amorphous In-Ga-O with In:Ga = 1:2, O atom (bonded to 2 In and 1 Ga at 1.85 to 2.21 Å), pristine structure from quench run 6 by DFT-r2SCAN (remark: such values missed their lab check; a learned potential made the glass; the sign means little, as η is near 1) → ¹⁷O NMR quadrupolar coupling parameter C_Q 5.66 MHz, electric field gradient asymmetry parameter 0.93